DFT results

formula; case; functional; remark; result
amorphous In-Ga-Zn oxide (In:Ga:Zn = 1:4:1); Zn atom (bonded to 5 O at 2.02 to 2.14 Å), defect-free, quenched sample 5; r2SCAN with semicore states; "such values missed their lab check; a learned potential made the glass"; ⁶⁷Zn C_Q 18.8 MHz
amorphous phase of In-Ga-Zn-O with 1:3:6 cation stoichiometry; "Zn atom (bonded to 4 O; 3.66 Å from the defect) at an O vacancy holding two H (charge 0; as two H on metals; the missing O was bonded to 2 Ga and 1 Zn; nearest metals Ga at 1.8 Å, Ga at 1.9 Å, Zn at 2.5 Å, Ga at 2.6 Å and Zn at 3.2 Å)"; HSE06 on r2SCAN geometries; "such values missed their lab check; a learned potential made the glass"; ⁶⁷Zn C_Q 13.0 MHz
amorphous phase of In-Ga-Zn-O with 1:1:4 cation stoichiometry; "Zn atom (with a share of the trapped electrons; neighbours O at 1.86 and 2.01 Å; H at 2.00 Å; nearest metal In at 2.57 Å; 2.0 Å from the defect) at an O vacancy holding one H (charge -1; as H on metal; the missing O was bonded to 1 In and 3 Zn; nearest metals Zn at 1.7 Å, Zn at 1.9 Å, Zn at 2.0 Å, In at 2.4 Å and Zn at 3.6 Å)"; HSE06 on r2SCAN geometries; "such values missed their lab check; a learned potential made the glass; it may ionize in a larger cell; metals trap two of the electrons, and in HSE06 such forms are almost never as stable as charge +1; includes a lasting rearrangement of the glass"; "⁶⁷Zn C_Q -30.2 MHz; quadrupole asymmetry parameter η 0.77"
amorphous In-Zn oxide (In:Zn = 1:5); Zn atom (bonded to 4 O at 1.92 to 2.10 Å), defect-free, quenched sample 4; LAK on r2SCAN geometries; "such values missed their lab check; a learned potential made the glass; the sign means little, as η is near 1"; ⁶⁷Zn C_Q 21.2 MHz
a-GaZnO (Ga:Zn = 1:1); "Zn atom (bonded to 4 O; 2.53 Å from the defect) (the lower in coupling of 2 such) at an O vacancy holding two H (charge +2; as one H on metal and a hydroxyl; the missing O was bonded to 1 Ga and 2 Zn; nearest metals Ga at 1.7 Å, Zn at 2.1 Å, Zn at 2.1 Å, Zn at 2.9 Å and Zn at 3.8 Å)"; r2SCAN; "such values missed their lab check; a learned potential made the glass"; "⁶⁷Zn C_Q -29.1 MHz; quadrupole asymmetry parameter η 0.43"
a-InZnO (In:Zn = 1:2); "Zn atom (bonded to 5 O; to 6 O without the defect; 2.29 Å from the defect) at an O vacancy with one H 2.9 Å away (charge -1; as H on metal; the missing O was bonded to 4 Zn; the metals nearest to the vacant site are Zn at 1.5 Å, Zn at 1.6 Å, Zn at 1.8 Å, Zn at 2.3 Å and Zn at 3.2 Å)"; LAK on r2SCAN geometries; "such values missed their lab check; a learned potential made the glass; it may ionize in a larger cell; metals trap two of the electrons, and in HSE06 such forms are almost never as stable as charge +1"; ⁶⁷Zn C_Q -20.5 MHz
a-GaZnO (Ga:Zn = 2:1); "Zn atom (bonded to 4 O; 3.85 Å from the defect) at an O vacancy with one H 3.0 Å away (charge -1; as H on metal; the missing O was bonded to 2 Ga and 2 Zn; the metals nearest to the vacant site are Ga at 1.1 Å, Ga at 1.7 Å, Zn at 2.5 Å, Ga at 3.2 Å and Zn at 3.4 Å)"; HSE06 on r2SCAN geometries; "such values missed their lab check; a learned potential made the glass; metals trap two of the electrons; includes a lasting rearrangement of the glass"; ⁶⁷Zn C_Q 38.1 MHz
amorphous phase of In-Ga-Zn-O with 3:2:1 cation stoichiometry; "Zn atom (bonded to 4 O; to 5 O without the defect; 2.53 Å from the defect) at an O vacancy (charge +2; the missing O was bonded to 2 In, 1 Ga and 1 Zn; nearest metals In at 2.5 Å, Zn at 2.5 Å, In at 2.6 Å, Ga at 3.1 Å and Ga at 3.1 Å)"; r2SCAN; "such values missed their lab check; a learned potential made the glass"; "⁶⁷Zn C_Q -31.9 MHz; quadrupole asymmetry parameter η 0.78"